compound, symmetry, functional, reflectance at a wavelength of 450 nm [%], reflectance at a wavelength of 550 nm [%], reflectance at a wavelength of 633 nm [%], reflectance at a wavelength of 650 nm [%]
BaIr2Zn, R3m, DFT-r2SCAN, 44, 45, 44, 46
Mg-Pt-Bi compound Mg2Pt9Bi, P4/mmm, DFT-r2SCAN, 61, 64, 64, 64
La-Rh-Au compound LaRhAu, Pmma, DFT-r2SCAN, 50, 57, 52, 52
La-Rh-Ga compound La2RhGa5, Cmcm, DFT-r2SCAN, 56, 55, 59, 60
Ba-Ca-Au-Ga compound Ba2CaAu4Ga3, P-4m2, DFT-r2SCAN, 58, 58, 60, 60
Ba4Cu3O6Se, Im-3m, DFT-r2SCAN, 11, 9, 11, 11
Ca-Pd-Al compound Ca8Pd2Al, C2/m, DFT-r2SCAN, 52, 63, 66, 67
Y-Ni-Al compound Y4NiAl12, Im-3m, DFT-r2SCAN, 58, 57, 58, 59
calcium rhodium aluminum silicide CaRhAlSi2, I-4m2, DFT-r2SCAN, 45, 48, 49, 47
BaAu4Al4, P42/nmc, DFT-r2SCAN, 59, 58, 62, 63
Ba-Zn-In-Sn compound BaZnInSn2, I-4m2, DFT-r2SCAN, 62, 63, 62, 61
holmium iridium boride HoIr3B2, P6/mmm, DFT-r2SCAN, 46, 58, 54, 52
Mg2PdAu, Fm-3m, DFT-r2SCAN, 68, 61, 77, 80
titanium vanadium aluminum carbide Ti2VAlC, P4/mmm, DFT-r2SCAN, 54, 54, 50, 51
Hf-Nb-Fe compound Hf2NbFe, P4/mmm, DFT-r2SCAN, 48, 55, 60, 61
Eu-Hf-Rh compound EuHfRh2, P4/mmm, DFT-r2SCAN, 44, 46, 53, 55
Ti3Ni2RhGa3, P-62m, DFT-r2SCAN, 52, 56, 56, 56
hafnium copper arsenide Hf2CuAs3, P-4m2, DFT-r2SCAN, 39, 47, 50, 52
La-Au-Ga compound La2AuGa3, Pmm2, DFT-r2SCAN, 43, 44, 44, 44
lanthanum cobalt germanide La2CoGe, P2_1/m, DFT-r2SCAN, 49, 47, 49, 49
Mg4In3Bi4, Immm, r²SCAN+rVV10, 62, 60, 61, 60
titanium indium sulfide Ti2InS, R3m, DFT-r2SCAN, 51, 54, 53, 53
lutetium ruthenium silicide Lu2Ru3Si5, P4/mnc, DFT-r2SCAN, 47, 46, 47, 47
Rh2In, Pnma, DFT-r2SCAN, 58, 63, 67, 68
TaZrGe2Sb2, P4mm, DFT-r2SCAN, 55, 51, 49, 49
Y3PdCu2, Cmmm, DFT-r2SCAN, 31, 44, 50, 52
Sc6SbP2Se3, C2/m, DFT-r2SCAN, 32, 30, 30, 30
Sr-Au-Sn compound SrAuSn4, Cmcm, DFT-r2SCAN, 65, 67, 67, 66
Y-Ru-Ir-In compound Y2RuIrIn, Imm2, DFT-r2SCAN, 49, 48, 48, 49
Ca-Au-In compound CaAu8In2, C2/m, DFT-r2SCAN, 72, 77, 78, 78
TaMnRuGa, F-43m, DFT-r2SCAN, 44, 50, 49, 49
magnesium nickel rhodium carbide MgNi2RhC, P4/mmm, DFT-r2SCAN, 47, 50, 52, 52